DFT results

formula & symmetry & case & theory & remark & result \\
\hline
ZnIrLa & P-6m2, #187 & (11-20)-oriented surface, thickness t = 8.6 Å & GAM & - & density of states N(E) averaged over approximately EF ± 0.2 eV 0.551 states/eV per atom \\
InTi2S & R3m, #160 & - & BEEF-vdW & - & density of states N(E) averaged over approximately EF ± 0.2 eV 0.804 states/eV per atom; mean Fermi velocity ⟨vF⟩ 2.527 10⁵ m/s \\
IrBa6O2 & C2/m, #12 & (010)-oriented surface, thickness t = 8.7 Å & r²SCAN & - & density of states N(E) averaged over approximately EF ± 0.2 eV 0.594 states/eV per atom \\
SrCa5Zn4 & P4/mmm & (110) surface, 5.2 Å film & HSE & doubtful & density of states N(E) averaged over approximately EF ± 0.2 eV 0.703 states/eV per atom \\
SnPtMg2 & P6_3/mmc, #194 & (0001)-oriented surface, thickness t = 12.6 Å & mTASK & doubtful & density of states N(E) averaged over approximately EF ± 0.2 eV 0.240 states/eV per atom \\
Pd5Se2 & C2/c, #15 & (001)-oriented surface, thickness t = 8.2 Å & r²SCAN & - & density of states N(E) averaged over approximately EF ± 0.2 eV 0.586 states/eV per atom \\
TiRh4Al5 & P4/mmm & (110) surface, 6.3 Å film & HSE & - & density of states N(E) averaged over approximately EF ± 0.2 eV 0.469 states/eV per atom \\
TaHf2SSe5 & Cm, #8 & isolated sheet, 2 layers thick & LDA & - & density of states N(E) averaged over approximately EF ± 0.2 eV 0.329 states/eV per atom \\